Simulation summary

tetragonal Cu1 In1 Mg1 Ti1 (space group P4mm) by GGA-PBEsol (remark: without LO-TO splitting) => ω_max(Γ) 241 cm-1
hexagonal ordered Ca₂NCl₀.₅I₀.₅ (space group P-6m2) by r²SCAN => harmonic average of the effective mass of holes over crystal directions 0.796 m_0
trigonal Br2 Cl1 K3 (space group P-3m1) by DFT-LDA (remark: without LO-TO splitting) => ω_max(Γ) 183 cm-1
rocksalt yttrium mononitride, +1% biaxial strain in the (001) plane by HISS => calculated band-gap energy 1.57 eV; vs measured: unstrained YN (Fm-3m): band gap = 1.5 eV
Zn2Mg2SeTe3 (space group R3m), -1% uniaxial strain along [11-20] by GGA-PBEsol (remark: without LO-TO splitting) => ω_max(Γ) 290 cm-1
trigonal ordered Cd₀.₁₂₅Hg₀.₁₂₅Zn₀.₇₅Se (space group P3m1) by GGA-PBEsol (remark: doubtful: the gap is so narrow that the bands may be inverted) => harmonic average of the effective mass of holes over crystal directions 0.176 m_0
Bi3SbSe2Te4 (space group R3m), -1.5% uniaxial strain along [1-100] by DFT-LDA => calculated smallest valence-to-conduction band gap at the same k-point 0.443 eV
CsNaSe (space group P42/mmc) by GGA-PBEsol => wavenumber of the lowest-lying optical phonon at the Brillouin zone centre (negative if imaginary) -66.68 cm-1
tetragonal ordered Zr₀.₅Ti₀.₅PtCuIn (space group P-4m2) by SG4 => formation energy from the elements -0.55 eV/atom
LaCoAl5 (space group P4/mmm) by GGA-PBEsol => compression modulus 90 GPa
trigonal Al2 As1 In4 Sb5 (space group P3m1) by r²SCAN (remark: without LO-TO splitting) => ω_max(Γ) 318 cm-1
MgTaZn (space group P4/nmm) by r²SCAN => crystallographic density D_x 8.608 g/cc, avg. NN distance r_NN 2.835 Å, a-axis length 2.856 Å, lattice parameter c 12.80 Å, ⟨d_NN⟩ (Ta site, 13-fold coordination) 3.000 Å